With r2SCAN, we obtain for In₄GaAsSb₄ (#44) (+1.6% biaxial strain parallel to (001), zero out-of-plane strain) an average in-plane normal stress (+ tensile, − compressive) of 1.562 GPa.

Calculations on MgZr₄N₅ (#71) with r2SCAN+SOC (remark: doubtful: it includes the strain energy of another functional's geometry) yield an E_form of -1.82 eV atom⁻¹.

Calculations on FrMnSb (#129) with SOGGA yield a harmonic mean of the directional hole effective masses of 0.750 m_e, a highest spin moment of any atom of 3.746 μ_B, a MAE (positive for easy axis) of 0.221 meV/atom, an E_MCA/V (easy axis positive) of 1.094 MJ/m³ and a local orbital moment on the most magnetic species of 0.045 μ_B.

Calculations on Kr (P63/mmc) (at 8 GPa) with HSEsol yield a conduction-band effective mass of 0.34 m_e. When Kr (solid, Fm-3m) at ambient pressure is measured, the electron mass is 0.5 m_e (from Wannier series of methyl iodide impurity, impurity absorption spectra).

With PBEsol, we obtain for Ga5AlP3As3 (P3m1) a harmonic mean of the directional hole effective masses of 0.170 m_e.

With DD-RSH-CAM, we obtain for CsCl-type magnesium monoxide (at 16 GPa) a calculated E_g (direct) of 8.133 eV. In experiments on MgO (magnesia, Fm-3m) at ambient pressure, the band gap is 7.8 eV.

With BLYP, we obtain for CaRhCoP₂ (#119) a mean density of states in a window of roughly ±0.2 eV centred on E_F of 0.633 states/eV per atom, a spin polarization near the Fermi level of 12.60 % and a highest spin moment of any atom of 0.430 μ_B.

With MACE-MPA-0 (machine-learned potential), we obtain for Ti₃Ni₁₃ (#187) a bulk modulus B of 183 GPa.